Computed values

Ba2GdO3F [P4/nmm] by r²SCAN => density 6.19 g/cm³, energy above competing phases 29 meV/atom, cohesive energy 5.89 eV/atom